## Si$_{2}$Ta in P6$_{2}$22, no. 180, point defect Vac$_{Ta}$
DFT (r2SCAN) results
remark: this method missed its lab check on diffusion in compounds; a lower path may exist
activation energy for migration within the ab plane: 5.51 eV
activation enthalpy of diffusion perpendicular to c, ΔH$_{f}$ + ΔH$_{m}$, at stoichiometry and 300 °C: 7.51 eV
migration barrier along c: 5.51 eV
Q∥c (formation plus migration), stoichiometric crystal at 300 °C: 7.51 eV

## diffusion of the interstitial C along the Σ3 (111)[1-10] symmetric tilt grain boundary in CsCl-type RuAl
RPBE results
remark: not checked against measurements
diffusion barrier along [1$\bar{1}$0]: 0.94 eV
diffusion barrier along [11$\bar{2}$]: 0.94 eV
excess migration barrier over bulk for the easiest direction: -0.61 eV
migration barrier in the easiest direction minus the bulk's, plus the segregation energy: -0.28 eV

## zinc-blende SiGe in F-43m, Mg migration by the interstitial mechanism, an ordered alloy, path: the lowest for long-range travel, charge +2
DFT (r2SCAN) results
remark: not checked against measurements
migration energy: 0.94 eV
ΔV$_{m}$ (> 0 if the migration barrier rises under compression): 5.1 Å³
∂E$_{m}$/∂ε$_{biax}$ in the (001) plane, tensile strain positive: -35 meV/%
min. dE_m/dε over orientations (uniaxial stress ∥ [110], tensile ε > 0): -38 meV/%
(∂E$_{m}$/∂ε)_max over orientations, uniaxial stress along [110], tension positive: 4 meV/%

## β-Ga2O3 in C2/m, Al migration by the vacancy mechanism, path: the lowest for long-range travel along one line, on Ga's site, paired with a vacancy of Ga, charge -3
DFT (r2SCAN) results
remark: depends on the cell's size; not checked against measurements
migration energy: 2.27 eV

## zirconium adatom on the mixed aluminum–zirconium termination of CrB-type ZrAl(001), ideal cut
DFT (PBEsol) results
remark: the same calculation in r2SCAN missed its lab check on pure metals' adatoms; its lowest form is Zr on Al's site plus Al adatom; this ideal face wouldn't be stable in equilibrium
diffusion barrier E$_{m}$ along [100]: 1.75 eV
energy difference ΔE (saddle point minus unreconstructed defect) for the [100] migration path: 0.68 eV

## OZn, diffusion of the Ni$_{Zn}$-Vac$_{Zn}$ complex, path: the lowest for long-range travel within one plane, charge -2
DFT (r2SCAN) results
remark: not checked against measurements
migration energy: 0.96 eV

## beta-Si3N4 in P63/m, S migration by the interstitial mechanism, path: the lowest for long-range travel along one line, charge 0
DFT (r2SCAN) results
remark: not checked against measurements
migration energy: 0.81 eV
ΔV$_{m}$ (> 0 if the migration barrier rises under compression): -1.5 Å³
∂E$_{m}$/∂ε$_{biax}$ in the (001) plane, tensile strain positive: 25 meV/%
min. dE_m/dε over orientations (uniaxial stress ∥ [100], tensile ε > 0): -99 meV/%
(∂E$_{m}$/∂ε)_max over orientations, uniaxial stress along [100], tension positive: 84 meV/%

## RuTi in Pm$\bar{3}$m, no. 221, copper diffusion via vacancies, on Ti's site, paired with a vacancy of Ti
RPBE on r²SCAN geometries results
remark: not checked against measurements; an upper bound; activation energies built on it missed their lab check
migration energy for three-dimensional diffusion: 2.47 eV
highest saddle-point energy for solute jumps, relative to the most stable solute–vacancy pair: 1.88 eV

## Al$_{3}$Zr$_{4}$ in P6/mmm, no. 191, point defect Al$_{i}$
RPBE results
remark: the same calculation in r2SCAN missed its lab check on diffusion in compounds; a lower path may exist
activation energy for migration within the ab plane: 0.22 eV
activation enthalpy of diffusion perpendicular to c, ΔH$_{f}$ + ΔH$_{m}$, at stoichiometry and 300 °C: 4.17 eV
migration barrier along c: 1.02 eV
Q∥c (formation plus migration), stoichiometric crystal at 300 °C: 4.97 eV

## Al$_{3}$Ru$_{2}$ in I4/mmm, no. 139, point defect Al$_{i}$
DFT (PBEsol) results
remark: the same calculation in r2SCAN missed its lab check on diffusion in compounds; a lower path may exist; uses lower magnetic states in which it wasn't relaxed
migration barrier along c: 1.84 eV
Q∥c (formation plus migration), stoichiometric crystal at 300 °C: 6.98 eV

## ferroelectric orthorhombic HfO$_{2}$, interstitial argon (Ar$_{i}$) diffusion, path: the lowest for long-range travel along one line, charge 0
DFT (PBEsol) results
remark: not checked against measurements
migration energy: 1.43 eV
ΔV$_{m}$ (> 0 if the migration barrier rises under compression): -0.8 Å³
∂E$_{m}$/∂ε$_{biax}$ in the (001) plane, tensile strain positive: 116 meV/%
slope of the hopping barrier versus tensile strain for uniaxial loading along [100]: 57 meV/%

## diffusion of the Si self-interstitial along the coincidence interface of tetragonal MoSi2(110) with Ti(0001), matched at 4:9 surface cells, rotated by 0.1°, Ti strained by 2.8% and 2.5%
RPBE results
remark: the same calculation in r2SCAN missed its lab check; an idealized interface; metastable, as the host can rebuild around the defect; the defect probably lies lower away from the interface
diffusion barrier along [$\bar{1}$11]: 0.95 eV
migration barrier in the plane, perpendicular to [$\bar{1}$11]: 0.95 eV
excess migration barrier over bulk for the easiest direction: 0.57 eV
migration barrier in the easiest direction minus the bulk's, plus the segregation energy: -4.02 eV

## Si adatom on Mo/Si-terminated A15 Mo3Si(211), ideal cut, lowest-energy termination
DFT (r2SCAN) results
remark: this method missed its lab check on pure metals' adatoms; a lower path may exist; this ideal face wouldn't be stable in equilibrium
diffusion barrier E$_{m}$ along [01$\bar{1}$]: 1.63 eV

## diffusion of the interstitial Cu in bulk rock-salt TiN
DFT (r2SCAN) results
remark: not checked against measurements
E$_{m}$: 1.21 eV

## AlN, interstitial hydrogen (H$_{i}$) diffusion, path: the lowest for long-range travel along one line, charge -1
DFT (r2SCAN) results
remark: not checked against measurements
migration energy: 1.88 eV
ΔV$_{m}$ (> 0 if the migration barrier rises under compression): 0.2 Å³
∂E$_{m}$/∂ε$_{biax}$ in the (001) plane, tensile strain positive: -201 meV/%
slope of the hopping barrier versus tensile strain for uniaxial loading along [100]: -72 meV/%

## diffusion of the Si self-interstitial along the metastable form of the coincidence interface of C54 TiSi2(001) with N-terminated wurtzite AlN(000-1), matched at 4:9 surface cells, rotated by 0.1°, AlN strained by 2.5% and 1.9%, with a the shortest axis and c the longest
DFT (r2SCAN) results
remark: this method missed its lab check; an idealized interface; the defect's lowest form includes an antisite, and might come apart; the clean interface may be only metastable
diffusion barrier along [110]: 1.30 eV
migration barrier in the plane, perpendicular to [110]: 1.30 eV
excess migration barrier over bulk for the easiest direction: 1.24 eV
migration barrier in the easiest direction minus the bulk's, plus the segregation energy: -0.90 eV